Cd$_{5}$S$_{2}$SeTe$_{2}$ (R3m, no. 160) by Stillinger-Weber (force field) -> compression modulus 49 GPa
Ti$_{3}$C$_{2}$F (P$\bar{4}$m2, no. 115) by DFT-PBEsol -> compression modulus 159 GPa
Fe$_{4}$Co$_{3}$Ni (P4/mmm, no. 123) by DFT-PBE -> compression modulus 184 GPa
ordered InP$_{0.75}$Sb$_{0.25}$ (P$\bar{4}$3m, no. 215) by DFT-PBEsol -> compression modulus 58 GPa
NbW$_{4}$ (R$\bar{3}$m, no. 166) by MACE-MPA-0 (machine-learned potential) -> compression modulus 343 GPa
B8As4BiSb3 (I-4m2) by PET-OMat-S (machine-learned potential) -> compression modulus 105 GPa
PdAuSn$_{8}$ (C222, no. 21) by PET-OMAD-S (machine-learned potential) -> compression modulus 61 GPa
InGa2Al2As5 (R3m) by DFT (LDA) -> compression modulus 71 GPa
Ti$_{2}$PBr (P$\bar{6}$m2, no. 187) by SevenNet-l3i5 (machine-learned potential) -> compression modulus 74 GPa
ZrMoN$_{2}$ (P$\bar{6}$m2, no. 187) by DFT-PBEsol -> compression modulus 305 GPa
Ta$_{2}$MoCo (Fm$\bar{3}$m, no. 225) by DFT-PBEsol -> compression modulus 235 GPa
HfTiGe$_{2}$Si$_{2}$ (F222, no. 22) by DFT-PBE -> compression modulus 124 GPa